1. aluminum nitride, Ge dopant on an Al site, Q = 0, S = 1/2, point group ~Cs: DD-PBE0 on HSE06 geometries (remark: this charge is never the stable one) N↑ − N↓ summed over all Al atoms 0.17 electrons, N↑ − N↓ summed over all Ge atoms 0.27 electrons, N↑ − N↓ summed over all N atoms 0.56 electrons
2. amorphous Al2O3 with 7.2 OH per nm², reaction [CHO2]* + Mo(CO)6 → [CHO2]Mo(CO)5* + CO at a full inhibitor layer of HCOOH (bound by HCOOH + OH* → CHO2* + H2O; 4.5 per nm²), 1.11 nm² cell, gas at 10 Pa: transition-state theory on optB88-vdW//r²SCAN+rVV10 (remark: not checked against measurements; one patch of a glass that a learned potential made; the slab has a lower form; with estimated vibrations) log10 of the site-normalized net reaction rate in s⁻¹ at 150 °C, with competing channels neglected -7.1, log10 of the site-normalized net reaction rate in s⁻¹ at 250 °C, with competing channels neglected -5.7, log10 of the site-normalized net reaction rate in s⁻¹ at 350 °C, with competing channels neglected -4.8
3. amorphous In-Ga-Zn oxide (In:Ga:Zn = 2:2:1), O atom (bonded to 1 In, 1 Ga and 1 Zn; 3.13 Å from the defect) at interstitial H (charge -1; as H on metal; nearest metals Ga at 1.6 Å, In at 2.5 Å, Zn at 3.3 Å, Zn at 3.3 Å and In at 3.3 Å): r²SCAN (remark: not checked against measurements; a learned potential made the glass; usually not the lowest form at this charge; without the cell's charged background, about 0.2 eV higher per unit of positive charge; with the core hole its sign may differ) O 1s binding energy shift without final-state effects, relative to the O average in the defect-free film -0.80 eV, O 1s BE shift (initial state only, same atom, defective minus pristine) 0.00 eV
4. Al(CH3CH(CH2)CH3)(CH3CH(CH3)O) adsorbed on Al-terminated Al3Ti(110): rev-vdW-DF2 net Bader charge of the adsorbate -0.51 e, ΔWF on adsorption, 1.4 nm² per adsorbate -0.45 eV, upper end of the adsorbate's harmonic vibrational spectrum 3022 1/cm
5. H/Si(100)-(2×1) at one H per dimer atom, reaction Ru(PhEt)(Et-chd) → Ru(PhEt)* + Et-chd (Ru(PhEt)(Et-chd) = (1-ethyl-1,4-cyclohexadiene)(ethylbenzene)ruthenium), 1.18 nm² surface unit cell: optB88-vdW//r²SCAN+rVV10 (remark: not checked against measurements; other bonds change too) reaction energy including product desorption, relative to the separated reactants -0.74 eV
6. amorphous In-Ga oxide (In:Ga = 1:1), Ga atom (bonded to 4 O at 1.83 to 1.87 Å) (the higher in coupling of 2 such), defect-free, quenched sample 3: r²SCAN with semicore states (remark: such values missed their lab check; a learned potential made the glass) ⁷¹Ga C_Q 10.6 MHz
7. the Σ51 (1 1 10)[1-10] symmetric tilt grain boundary in bcc W: GGA-PBEsol (remark: not checked against measurements) work of separation (W_sep) 6.34 J/m²
8. aqueous oxidation of the Si-C bond of Si(OSiH3)3-CH3 (a cluster model of a low-k organosilicate) by H2O2 with F⁻, 3 extra explicit H2O, preassociated etchant at 1 mol/L, multistep oxidation: ωB97M-V/SMD//B3LYP-D4 (remark: this method missed its lab check) gas-phase electronic energy term in the Gibbs free energy barrier ΔG‡ at 25 °C 31.8 kJ/mol, implicit solvation contribution to the free energy barrier at 25 °C 65.0 kJ/mol, ZPE correction to the activation free energy at 25 °C 1.0 kJ/mol, thermal enthalpy term ΔH‡_therm of the Gibbs energy of activation at 25 °C -2.4 kJ/mol, activation entropy term −TΔS‡ at 25 °C 62.4 kJ/mol
9. bare C54-TiSi2(001), surface Ti atom (bonded to 7 Si, and to Ga and C of the adsorbate; level with the adsorbate-free surface's top heavy atom) beside reacted GaMe3 (split into C2H6Ga (on Si and Ti) and CH3 (on Si and Ti)), coverage 0.64 per nm²: RPBE ΔSCF on r²SCAN+rVV10 geometries (remark: its lab check passed, but had no case like this; the thin slab distorts; the surface is metastable, as it has a lower form; its calibration, in a metal, may not carry over; other products may be lower) Ti 2p3/2 BE (vs. E_F, one-point calibration to experiment) 453.96 eV
10. gas-phase reaction Pb(OtBu)2 → Pb(OtBu) + OtBu: PBE0-D3(BJ) (remark: not checked against measurements) ΔH_diss(298 K) of the bond 262.2 kJ/mol, reaction entropy at 298 K and 1 bar 187 J/(mol K)
11. p(2×1)-O/Mo(110) (0.5 ML, threefold hollow), surface Mo atom (bonded to O and 10 Mo, and to C of the adsorbate; 1.1 Å below the adsorbate-free surface's top heavy atom; one of 2 alike) beside intact adsorbed hexafluorobutadiene, at a coverage of 0.89/nm²: PBEsol ΔSCF on r²SCAN+rVV10 geometries (remark: its lab check passed, but had no case like this; a bond of the surface opens) Mo 3d5/2 BE (vs. E_F, one-point calibration to experiment) 227.92 eV, XPS chemical shift of Mo 3d5/2 from the substrate component 0.02 eV
12. zinc-blende silicon carbide, Ba dopant on a Si site, +2 charge state with 4 unpaired e⁻: GGA-PBEsol (remark: one k-point may split these falsely by several percent) minimum principal value of the onsite force-constant tensor Φ_ii of the barium atom 12.7 eV/Å², on-site IFC of Ba (intermediate axis) 12.7 eV/Å², on-site force constant of Ba along the stiffest direction 13.2 eV/Å²
13. gas-phase reaction Pt(MeCp)Me3 + HF → Pt(MeCp)Me2F + CH4: ωB97M-V//PBE0-D3(BJ) (remark: not checked against measurements; the barrier from the reactants' complex may be much higher) one-step barrier height in enthalpy at 298 K with respect to the free reactants 151.4 kJ/mol, Gibbs free energy of activation at 298 K and 1 bar (one step, relative to separated reactants) 194 kJ/mol, Gibbs free energy of activation at 500 K and 1 bar (one step, relative to separated reactants) 223 kJ/mol, Gibbs free energy of activation at 700 K and 1 bar (one step, relative to separated reactants) 253 kJ/mol
14. reaction SiC* → C* + Si* on Ni-terminated δ-Ni2Si(100) (axes b < a < c): optB88-vdW//rev-vdW-DF2 (remark: the same calculation in rev-vdW-DF2 missed its lab check; the surface itself rearranges) forward activation barrier from the adsorbed reactant 0.37 eV
15. gas-phase reaction Si(OCH3)3(CH2CH2CH3) + Si(NH2)4 → Si(NH2)(OCH3)2(CH2CH2CH3) + Si(NH2)3(OCH3), second reactant: a molecular model of an amino group; surface modeled: silicon nitride: PBE0-D3(BJ)//ωB97X-D3(BJ) (remark: not checked against measurements; a lower saddle may exist) singlet TS enthalpy at 298 K with respect to the isolated reactants (step 1 of 2) 67.1 kJ/mol
16. organosilicate glass (SiCOH) with 25% of its bridges as Si-CH2-Si (Si32C16O48H32 model), reaction Si-C + HF → Si-F + H-C of one molecule with one Si-C bond, single typical site: bond length 1.86 Å, Si under attack with 2 O and 2 C neighbors, departing C with 2 H and 2 Si neighbors and angles to the bond of 107°, 110° and 115°: r²SCAN on r²SCAN+rVV10 geometries (remark: the same calculation in r2SCAN+rVV10 missed its lab check on reaction energies; the glass is a bond-switching model) product-state energy with the free molecule plus empty glass as the zero of energy (negative = more stable) -0.48 eV
17. dissociation of SiCl3* into SiCl2* and Cl* on the Si-terminated TiSi(210) surface (lattice parameters b < c < a): harmonic transition-state theory on r²SCAN+rVV10//rev-vdW-DF2 (remark: the same calculation in rev-vdW-DF2 missed its lab check on barriers) decadic logarithm of the forward rate coefficient in s⁻¹ at 200 °C 11.1, decadic logarithm of the forward rate coefficient in s⁻¹ at 300 °C 11.4, decadic logarithm of the forward rate coefficient in s⁻¹ at 400 °C 11.6, log10 k_b (s⁻¹ per site, unit coverages) at 300 °C 10.6
18. the gas-phase dissociative ionization e⁻ + SnH2(CF3) → SnH(CF3)⁺ + H + 2 e⁻: B2GP-PLYP-D3(BJ)//ωB97X-D3(BJ) (remark: not checked against measurements) thermochemical threshold at 0 K 10.79 eV
19. amorphous InGaZnO_x (In/Ga/Zn molar ratio 1/1/2), O atom (bonded to 1 In and 2 Ga; 2.85 Å from the defect) at interstitial H (charge +1; as a hydroxyl; nearest metals Ga at 2.3 Å, Zn at 2.4 Å, Ga at 2.7 Å, Zn at 2.9 Å and Ga at 3.6 Å): HSE06 on r²SCAN geometries (remark: such values missed their lab check; a learned potential made the glass) NQCC C_Q for ¹⁷O 6.17 MHz
20. [Zr(C2H4NO2)(OH)3(H2O)]⁰(aq), distorted octahedral, singlet, ligand bound by 1 amine N and 1 carboxyl O; ligand, in any protonation state: glycinate: B3LYP-D4/C-PCM with no outer waters Zr–O(carboxyl) distance 2.161 angstrom, Zr–N_amine bond distance 2.405 angstrom, shortest Zr–OH bond length 1.996 angstrom, largest Zr–O(hydroxido) bond distance 2.009 angstrom, Zr–O_w bond distance 2.377 angstrom
21. cubic carbon (Fd-3m), Ca on a lattice site, defect charge -1, spin moment 1 μ_B, 1×10²⁰ defects per cm³, phonon-electron scattering not included: r²SCAN + T-matrix and Boltzmann transport (remark: this method missed its lab check on dopants that give free carriers; leaves out scattering by the defect's spin or reorientation) average phonon-defect scattering rate at 4 THz due to force-constant changes only 2.5 ns⁻¹, average phonon-defect scattering rate at 6 THz due to force-constant changes only 290 ns⁻¹, average phonon-defect scattering rate at 8 THz due to force-constant changes only 200 ns⁻¹, average phonon-defect scattering rate at 12 THz due to force-constant changes only 180 ns⁻¹, average phonon-defect scattering rate at 16 THz due to force-constant changes only 160 ns⁻¹, average phonon-defect scattering rate at 24 THz due to force-constant changes only 130 ns⁻¹
22. gas-phase dissociative electron attachment e⁻ + SnMeF2 → SnF2 + CH3⁻: PBE0-D3(BJ)//ωB97X-D3(BJ) (remark: not checked against measurements) thermochemical threshold at 0 K 0.88 eV
23. 5-layer stack of MoS2 in AbA CaC AcA BaB AbA stacking, site order: bottom to top, uppercase = anion: r²SCAN+rVV10 (remark: not checked against measurements) calculated band gap E_g 1.09 eV
24. vacuum-separated ZrO2 (101) slab containing 8 cation planes and constructed from the non-centrosymmetric orthorhombic structure (space group Pca2_1), after in-plane cell relaxation, using pre-relaxation areas, no surface passivation, c as polar axis, P+ and P− faces as cut: HSE06 on r²SCAN+rVV10 geometries (remark: not checked against measurements; the film left that phase as it relaxed, and what it became depends on the search; the k-mesh can miss a band edge) ionisation potential at the positive polar surface 6.16 eV, E_vac − E_VBM at the negative polar surface 7.32 eV, EA (positive polar face) 2.01 eV, P− surface electron affinity 3.17 eV, calculated band gap E_g (counting any surface states) 4.15 eV